DFT results

added fluorine atom in amorphous W64B20N16, 2.08, 2.18 and 2.30 Å from nearby tungsten atoms, at one cell's lowest-energy site; r²SCAN (remark: a most stable site has a host atom moved to another place, and a lower one may have been missed; a learned potential made the glass); F vib. freq. (lowest of 3, fixed host): 209 cm⁻¹; median of the three fluorine vibration frequencies in the frozen-host approximation: 328 cm⁻¹; ω_max of the three F vibrational modes in the frozen-host approximation: 471 cm⁻¹
subsurface F interstitial in N-terminated ε-TaN(10-11), 1.2 fluorine atoms per nm², in the most stable of the sites lying 2.15 to 4.3 Å under the surface; rev-vdW-DF2; frozen-host frequency of the lowest-lying of the three vibrational modes of the fluorine atom: 506 cm⁻¹; frequency ν of the second stiffest of the three localized F modes with the host held fixed: 518 cm⁻¹; F vib. freq. (fixed host, max. of 3 modes): 529 cm⁻¹
atomic F on the Si/Ti-terminated C54-TiSi2(131) surface, axes a < b < c, 1.4 F atoms/nm², most stable site; rev-vdW-DF2; frozen-host frequency of the lowest-lying of the three vibrational modes of the fluorine atom: 91 cm⁻¹; frequency ν of the second stiffest of the three localized F modes with the host held fixed: 105 cm⁻¹; F vib. freq. (fixed host, max. of 3 modes): 566 cm⁻¹
F in-diffusion saddle point for the mixed Ni–Si termination of NiSi(111), b shortest, c longest axis, 1.3 F atoms/nm², between the most stable site on top and the most stable within 2.15 Å depth; rev-vdW-DF2 (remark: a whole plane shifted sideways, so it may depend on the slab's size; the saddle leads to a state with a displaced host atom); lower of the two F vibrational frequencies perpendicular to the path (host atoms fixed): 144 cm⁻¹; F vibrational frequency (higher of two transverse modes, frozen lattice): 251 cm⁻¹
added fluorine atom in amorphous Hf41Si11N48, in one cell, at the most stable site, with nearby atoms Hf 2.07, Hf 2.18, N 2.77 Å away; r²SCAN (remark: a most stable site has a host atom moved to another place, and a lower one may have been missed; a learned potential made the glass); F vib. freq. (lowest of 3, fixed host): 160 cm⁻¹; median of the three fluorine vibration frequencies in the frozen-host approximation: 214 cm⁻¹; ω_max of the three F vibrational modes in the frozen-host approximation: 451 cm⁻¹
added fluorine atom in amorphous W4N, 2.12, 2.17 and 2.28 Å from nearby tungsten atoms, at one cell's lowest-energy site; r²SCAN (remark: a learned potential made the glass); F vib. freq. (lowest of 3, fixed host): 275 cm⁻¹; median of the three fluorine vibration frequencies in the frozen-host approximation: 355 cm⁻¹; ω_max of the three F vibrational modes in the frozen-host approximation: 406 cm⁻¹
transition state for diffusion of F into the Si-terminated hexagonal MoSi2(10-11) surface, the weakest-bound atom of a 9.8 F atoms/nm² adlayer (7 per cell), others kept on the surface, between its most stable site within 2.15 Å below the surface and that 2.15–4.3 Å deep; rev-vdW-DF2; lower of the two F vibrational frequencies perpendicular to the path (host atoms fixed): 289 cm⁻¹; F vibrational frequency (higher of two transverse modes, frozen lattice): 381 cm⁻¹